Calculated properties

Within LAK + Landauer transport, Al substituting for Cu at the Σ5 (310)[001] symmetric tilt grain boundary in θ-CuAl2 (solute coverage 1.1 atoms/nm²) (remark: the same calculation in r2SCAN missed its lab check on pure metals' clean boundaries; may include another fault beside the boundary; the solute hardly binds there; the solute's site lies off the boundary plane; may not be converged) is found to have a solute contribution to the specific grain boundary resistance of 0.043 fΩ m², an area-specific resistance of 0.567 fΩ m², an electron reflection coefficient R (mean) of 34.0 % and a Landauer conductance per unit area of 0.6003 ×10¹⁵ S/m².
Within r²SCAN+rVV10, a T-phase (P42/nmc) Hf0.5Zr0.5O2 (101) film with 6 layers of metal ions and vacuum on both sides (indexed on a 3.6 × 3.6 × 5.2 Å cell, Hf and Zr in alternate planes, bare, doped with 1 La for Hf and 1 F for O per 45 Å² cell, dopants in the outermost cation layer) (remark: not checked against measurements; the doped film is only metastable; the k-mesh can miss a band edge) is found to have an ionisation energy at the face closer to the dopants of 6.67 eV, an IE (face away from the dopants) of 7.15 eV, an EA (surface nearest the dopants) of 2.33 eV, an EEA at the face opposite the dopant side of 2.81 eV and a theoretical band gap (counting any surface states) of 4.3 eV.
Within r²SCAN with semicore states, an O atom (bonded to 2 In and 1 Ga at 1.80 to 2.09 Å) in amorphous 3:1:1 indium-gallium-zinc oxide (pristine, quenched model 5) (remark: such values missed their lab check; a learned potential made the glass) is found to have a NQCC C_Q for ¹⁷O of 4.46 MHz.
Within CCSD(T)//ωB97X-D3(BJ), the gas-phase ligand exchange via proton transfer ZrF4 + (CH3)2NNH2 → Zr(CH3N(CH3)NH)F3 + HF (remark: the same calculation in ωB97M-V missed its lab check on transition metals' reaction enthalpies) is found to have an enthalpy of reaction at 298 K of 37.6 kJ/mol.
Within transition-state theory on r²SCAN+rVV10, the reaction Si-C + H2S → Si-SH + H-C of one molecule with one Si-C bond in organosilicate glass (SiCOH) with CH2 as a quarter of its bridges (modelled as Si32C16O48H32) (at one 1.87 Å bond picked for a low transition state, with the attacked Si bonded to 2 O and 2 C, and the leaving C to 2 H and 2 Si at angles of 109°, 110° and 111° to the bond) (remark: not checked against measurements; the glass is a bond-switching model; no tunnelling or back reaction) is found to have a log₁₀(k0/s⁻¹) at 25 °C, with the zero-point term absorbed into the prefactor k0 of 12.5, an intrinsic rate constant at 400 °C with the molecule in place at the bond (log10 of the value in s⁻¹) of -5.9, a lg r at 400 °C (reaction frequency r per bond in s⁻¹, gas uptake equilibrated at 1 bar) of -8.6, a log₁₀(k0/s⁻¹) at 400 °C, with the zero-point term absorbed into the prefactor k0 of 12.2, an intrinsic rate constant at 900 °C with the molecule in place at the bond (log10 of the value in s⁻¹) of 1.7 and a lg r at 900 °C (reaction frequency r per bond in s⁻¹, gas uptake equilibrated at 1 bar) of -2.4.
Within r²SCAN-D4/SMD//B3LYP-D4, the aqueous cleavage of the Sc-O bond of Sc(OH)2(H2O)-OSi(OH)3 (a cluster model of a silicate of Sc) by H2O2 (keeping its O-O bond) (3 further explicit waters, etchant at 1 mol/L, a path on which the metal first binds the new group) (remark: this method missed its lab check; includes the metal's uptake of water; the metal may hold too few waters; forms with a further bridge, which can be much lower, were left out) is found to have a Gibbs free energy of the third intermediate (bond intact, new non-water ligand on the metal) relative to the separated reactants at 25 °C of -41.4 kJ/mol, a free energy of the Sc–O bond-breaking transition state TS4 relative to the isolated reactants at 25 °C of -28.3 kJ/mol and a ΔG of the product complex vs. separated reactants (25 °C) of -53.0 kJ/mol.
a (111)-stacked superlattice of perovskite-structured SrZrO3 and BaZrO3 (m = 3 and n = 1 cation layers, stress σ = 0, P21) was studied in HSE06 on r²SCAN+rVV10 geometries (remark: not checked against measurements), where its theoretical band gap equals 5.2 eV.
Within harmonic transition-state theory on r²SCAN+rVV10//rev-vdW-DF2, (CH3)3CNH2* → CH3C(CH3)CH3* + NH2* on Hf/N-terminated HfN(100) (remark: the same calculation in rev-vdW-DF2 missed its lab check on barriers) is found to have a log10(kf/s⁻¹) at 200 °C of 2.2, a log10(kf/s⁻¹) at 300 °C of 4.2, a log10(kf/s⁻¹) at 400 °C of 5.6, a log10 of the reverse rate constant in s⁻¹ at 300 °C, per site at unit coverages of -6.5 and a log10 γ at 300 °C, γ = reaction probability per gas-surface collision of -0.7.
gaseous Ta(CH3C(O)O)F4 was studied in ωB97X-D3(BJ), where its dipole moment μ equals 3.97 D.
Re adatom on free-standing monolayer 2H-WSe2 was studied in HSE06 (remark: the same atoms are lower as another defect; such values missed their lab check), where its ε(+1/0) − Ev equals 0.45 eV, its Ec − ε(+1/0) equals 1.62 eV, its (+1/0) charge transition level relative to the vacuum level equals -5.02 eV, its ε(0/-1) − Ev equals 1.25 eV, its Ec − ε(0/-1) equals 0.82 eV and its (0/-1) charge transition level relative to the vacuum level equals -4.22 eV.
A surface Ru atom (bonded to 9 Ru, and to N of the adsorbate; 0.1 Å above the adsorbate-free surface's top heavy atom; one of 4 alike) beside intact adsorbed Mo(NtBu)2(NMe2)2 on clean Ru(0001) (areal coverage of 0.63 per square nanometer) was studied in r²SCAN on r²SCAN+rVV10 geometries (remark: partly dissociated, with a bond stretched by over 18%), where its Bader effective charge of ruthenium in the ground state equals 0.14 e, its q_Bader(Ru) with the core hole (hole charge included) equals -0.15 e and its highest minus lowest initial-state Ru 3d5/2 core-level shift (CLS) among like atoms equals 0.10 eV.
Within DD-r²SCAN, the scandium–vacancy complex (Sc_{Al}–Va_{N}) in AlN (most stable configuration of each charge state) (remark: not checked against measurements) is found to have a lowest principal value of the force dipole tensor at defect charge q = -1, Fermi level at the top of the valence band (positive when it dilates the crystal) of 1.2 eV, a middle eigenvalue of the elastic dipole tensor, charge state -1, EF at the valence band maximum (positive for lattice expansion) of 10.7 eV and a maximum principal elastic dipole, charge -1, EF − E_VBM = 0 (positive for expansion) of 15.2 eV.